DFT results

transition-state theory on rev-vdW-DF2//r2SCAN+rVV10 gives the reaction O-H* + ZnEt2 → O-ZnEt* + C2H6 (ZnEt2 = diethylzinc) at a full inhibitor layer of butanethiol (bound by BuSH + OH* → C4H9S* + H2O; 3.3 per nm²), less one molecule per cell, on amorphous HfO2 with 6.7 OH per nm² (1.19 nm² cell, gas at 10 Pa) (remark: not checked against measurements; one patch of a glass that a learned potential made; with estimated vibrations) a log10 of the site-normalized net reaction rate in s⁻¹ at 150 °C, with competing channels neglected of -0.6, a log10 of the site-normalized net reaction rate in s⁻¹ at 250 °C, with competing channels neglected of -0.7 and a log10 of the site-normalized net reaction rate in s⁻¹ at 350 °C, with competing channels neglected of -0.7.
transition-state theory on ωB97M-V//r2SCAN+rVV10 gives the reaction O-H* + Ir(MeCp)(chd) → O-Ir(chd)* + MeCpH (Ir(MeCp)(chd) = (1,3-cyclohexadiene)(methylcyclopentadienyl)iridium) at a full inhibitor layer of (dimethylamino)trimethylsilane (bound by SiMe3(NMe2) + H* → SiC3H9* + C2H7N; 2.8 per nm²), less one molecule per cell, on a-SiO2 (4.1 OH/nm²) (in-plane cell area 1.45 nm², pressure of the gas 10 Pa) (remark: not checked against measurements; one patch of a glass that a learned potential made; the slab has a lower form; with estimated vibrations) a log10 of the site-normalized net reaction rate in s⁻¹ at 150 °C, with competing channels neglected of -18.0, a log10 of the site-normalized net reaction rate in s⁻¹ at 250 °C, with competing channels neglected of -14.8 and a log10 of the site-normalized net reaction rate in s⁻¹ at 350 °C, with competing channels neglected of -12.5.
transition-state theory on r2SCAN+rVV10 predicts that the reaction Ru(tmm)(CO)3 → C7H5O3Ru* + H* (by C-H scission, on the surface's metal atoms; Ru(tmm)(CO)3 = tricarbonyl(trimethylenemethane)ruthenium) on W(110) with a (2×1) overlayer of 0.5 ML O in threefold hollow sites (in-plane cell area 1.13 nm², pressure of the gas 10 Pa) (remark: this method missed its lab check on sticking probabilities; a bond of the adsorbed molecule is much longer than in the gas; a lower, reacted state exists; a structure isn't fully relaxed; assumes that the H is carried off; the saddle may be that of another motion) has a log10 of the site-normalized net reaction rate in s⁻¹ at 150 °C, with competing channels neglected of -1.3, a log10 of the site-normalized net reaction rate in s⁻¹ at 250 °C, with competing channels neglected of -1.2, a log10 of the site-normalized net reaction rate in s⁻¹ at 350 °C, with competing channels neglected of -1.2 and a log10 of the site-normalized net reaction rate in s⁻¹ at 450 °C, with competing channels neglected of -1.1.
transition-state theory on r2SCAN+rVV10 predicts that the reaction [C4H9S]* + Hf(MeCp)2Me2 → Me* + [C4H9S]Hf(MeCp)2Me (Hf(MeCp)2Me2 = dimethylbis(methylcyclopentadienyl)hafnium) at a full inhibitor layer of butanethiol (bound by BuSH → C4H9S* + ½ H2; 5.7 per nm²) on bare Ru(0001) (1.57 nm² cell, gas at 10 Pa) (remark: not checked against measurements; a structure isn't fully relaxed; an inhibitor lifts off the surface, over an unknown barrier; from a constrained structure, not a true saddle; the final products' energy is unknown; with estimated vibrations) has a log10 of the site-normalized net reaction rate in s⁻¹ at 150 °C, with competing channels neglected of -40.0, a log10 of the site-normalized net reaction rate in s⁻¹ at 250 °C, with competing channels neglected of -33.0 and a log10 of the site-normalized net reaction rate in s⁻¹ at 350 °C, with competing channels neglected of -28.2.
transition-state theory on rev-vdW-DF2//r2SCAN+rVV10 gives the reaction Mo(cht)(CO)3 → C10H7MoO3* + H* (by C-H scission, on the surface's metal atoms; Mo(cht)(CO)3 = tricarbonyl(cycloheptatriene)molybdenum) at a full inhibitor layer of 3-hexyne (bound by hexyne → C6H9* + ½ H2; 2.8 per nm²), less one molecule per cell, on bare TiN(100) surface (in-plane cell area 1.78 nm², pressure of the gas 10 Pa) (remark: not checked against measurements; assumes that the H is carried off; from a constrained structure, not a true saddle; its electronic state is in doubt; other bonds change too; with estimated vibrations) a log10 of the site-normalized net reaction rate in s⁻¹ at 150 °C, with competing channels neglected of -9.8, a log10 of the site-normalized net reaction rate in s⁻¹ at 250 °C, with competing channels neglected of -8.5 and a log10 of the site-normalized net reaction rate in s⁻¹ at 350 °C, with competing channels neglected of -7.7.
transition-state theory on r2SCAN+rVV10 gives the reaction [C6H6N]* + Hf(NMe2)4 → NMe2* + [C6H6N]Hf(NMe2)3 (Hf(NMe2)4 = tetrakis(dimethylamido)hafnium) at a full inhibitor layer of aniline (bound by aniline → C6H6N* + ½ H2; 3.9 per nm²) on bare Cu(100) (1.01 nm² cell, gas at 10 Pa) (remark: not checked against measurements; a surface atom is drawn up, over an unknown barrier; an inhibitor lifts off the surface, over an unknown barrier; an unconfirmed saddle; the separated products may be too high; with estimated vibrations) a log10 of the site-normalized net reaction rate in s⁻¹ at 150 °C, with competing channels neglected of -29.6, a log10 of the site-normalized net reaction rate in s⁻¹ at 250 °C, with competing channels neglected of -23.4 and a log10 of the site-normalized net reaction rate in s⁻¹ at 350 °C, with competing channels neglected of -19.3.
transition-state theory on HSE06-D3(BJ)//r2SCAN+rVV10 predicts that the reaction Mo(PhEt)2 → Mo(PhEt)* + PhEt (Mo(PhEt)2 = bis(ethylbenzene)molybdenum) on Cl-capped silicon (100)-(2×1) surface, one Cl on each atom of the dimers (in-plane cell area 1.18 nm², pressure of the gas 10 Pa) (remark: r2SCAN+rVV10 missed its lab check on sticking probabilities; a lower path may exist; a structure isn't fully relaxed; an electron probably moves on adsorption; from a constrained structure, not a true saddle; its electronic state is in doubt; with estimated vibrations) has a log10 of the site-normalized net reaction rate in s⁻¹ at 150 °C, with competing channels neglected of -19.8, a log10 of the site-normalized net reaction rate in s⁻¹ at 250 °C, with competing channels neglected of -16.7, a log10 of the site-normalized net reaction rate in s⁻¹ at 350 °C, with competing channels neglected of -14.5 and a log10 of the site-normalized net reaction rate in s⁻¹ at 450 °C, with competing channels neglected of -12.9.
transition-state theory on ωB97M-V//r2SCAN+rVV10 gives the reaction O-H* + Si3H8 → O-SiH(SiH3)2* + H2 on amorphous Al2O3 with 7.2 OH per nm² (1.11 nm² cell, gas at 10 Pa) (remark: r2SCAN+rVV10 missed its lab check on sticking probabilities; a higher saddle may lie on the way; an unconfirmed saddle; an upper limit; from a constrained structure, not a true saddle; includes a surface proton's move; one patch of a glass that a learned potential made; other bonds change too; the slab has a lower form) a log10 of the site-normalized net reaction rate in s⁻¹ at 150 °C, with competing channels neglected of -6.5, a log10 of the site-normalized net reaction rate in s⁻¹ at 250 °C, with competing channels neglected of -5.6, a log10 of the site-normalized net reaction rate in s⁻¹ at 350 °C, with competing channels neglected of -5.0 and a log10 of the site-normalized net reaction rate in s⁻¹ at 450 °C, with competing channels neglected of -4.5.